Computed values

| compound | symmetry | case | theory | remark | result |
|---|---|---|---|---|---|
| Y3ZnN | Pnma | substitutional Ga impurity at the Zn site (Ga_Zn), 1 in 8 | HISS | doubtful: the average over energy may be far from the value at the Fermi level itself, and can even change the other way | density of states within about 0.4 eV of the Fermi energy 0.205 states/eV per atom |
| rock salt ZrC | - | substitutional Zn impurity at the Zr site (Zn_Zr), 1 in 16 | PBEsol | - | density of states within about 0.4 eV of the Fermi energy 0.253 states/eV per atom |
| CdPtSi | Pnma | - | r2SCAN | - | density of states within about 0.4 eV of the Fermi energy 0.291 states/eV per atom |
| Ir3Rh15Al16Ga2 | C2/m | far pair | r2SCAN+SOC | - | density of states within about 0.4 eV of the Fermi energy 0.331 states/eV per atom |
| HfTi5CuTe2 | Amm2 | - | HSE06 | - | density of states within about 0.4 eV of the Fermi energy 0.436 states/eV per atom; formation energy referenced to the P-62m phases of Hf6CuTe2 and Ti6CuTe2 25.54 meV per atom |
| Ti5NbC3N3 | P3m1 | substitutional F impurity at the N site (F_N) (site 3 of 3), 1 in 12 | r2SCAN+D3(BJ)-ATM | - | density of states within about 0.4 eV of the Fermi energy 0.330 states/eV per atom |
| BaMgAgGa | R3m | neutral Ba interstitial, 32-atom cell | r2SCAN | doubtful | density of states within about 0.4 eV of the Fermi energy 0.583 states/eV per atom |
| RuRhCo | P3m1 | neutral Ru-on-Co antisite, 27-atom cell | HSE06 | - | density of states within about 0.4 eV of the Fermi energy 0.724 states/eV per atom; spin polarisation near the Fermi level -7.62 %; highest spin magnetic moment among all atomic sites 2.225 μB |
| RaPtBiO6 | P312 | - | r2SCAN+rVV10 | - | density of states within about 0.4 eV of the Fermi energy 0.633 states/eV per atom |
| Fe2Se3 | R-3c | - | PBEsol+SOC | - | density of states within about 0.4 eV of the Fermi energy 0.847 states/eV per atom |
| NiAl | P3m1 | substitutional Fe impurity at the Ni site (Fe_Ni) (site 2 of 3), 16.7% Fe | PBEsol | - | density of states within about 0.4 eV of the Fermi energy 0.649 states/eV per atom; spin polarisation near the Fermi level -14.91 %; total magnetization of the cell 2.579 μB; highest spin magnetic moment among all atomic sites 2.269 μB |
| Y3PdAl5 | P31m | neutral Al vacancy (6-fold site), 27-atom cell | LDA | - | density of states within about 0.4 eV of the Fermi energy 0.450 states/eV per atom |
| LaPt3Al2 | P6/mmm | - | HSE06 | - | density of states within about 0.4 eV of the Fermi energy 0.290 states/eV per atom |
| Sc6Sn2O | Fm-3m | neutral Sn vacancy (V_Sn), 36-atom cell | r2SCAN | - | density of states within about 0.4 eV of the Fermi energy 1.111 states/eV per atom |
| Hf2ZnC | P63/mmc | - | r2SCAN | - | density of states within about 0.4 eV of the Fermi energy 0.510 states/eV per atom |
| NbS | P-6m2 | substitutional Se impurity at the S site (Se_S), 5.56% Se | PBEsol | - | density of states within about 0.4 eV of the Fermi energy 0.582 states/eV per atom |
| B2 ScRu | Pm-3m | Mn substituting for Sc, 1 in 16 | r2SCAN | - | density of states within about 0.4 eV of the Fermi energy 0.832 states/eV per atom; spin polarisation near the Fermi level 3.08 %; total magnetization of the cell 3.312 μB; highest spin magnetic moment among all atomic sites 3.513 μB |
| LaPd6Cu6 | C2/m | neutral Cu vacancy (V_Cu) (site 2 of 2), 26-atom cell | HSE06 | - | density of states within about 0.4 eV of the Fermi energy 0.223 states/eV per atom |
| YAl2 | I41/amd | - | mBEEF | - | density of states within about 0.4 eV of the Fermi energy 0.478 states/eV per atom |
| Cu3BiS4 | Pmn21 | substitutional Mo impurity at the Bi site (Mo_Bi), 1 in 4 | r2SCAN | - | density of states within about 0.4 eV of the Fermi energy 0.531 states/eV per atom |
| TaNbCu3Al3 | P4mm | neutral Al-on-Nb antisite defect (Al_Nb), 32-atom cell | rev-vdW-DF2 | - | density of states within about 0.4 eV of the Fermi energy 0.480 states/eV per atom |
| BaCuBi | P-6m2 | neutral Bi-on-Cu antisite, 24-atom cell | AM05 | - | density of states within about 0.4 eV of the Fermi energy 0.329 states/eV per atom |
| Y3CuO | Cmcm | - | PBEsol | - | density of states within about 0.4 eV of the Fermi energy 0.768 states/eV per atom |
| TiBi4 | C2/c | - | r2SCAN | - | density of states within about 0.4 eV of the Fermi energy 0.609 states/eV per atom |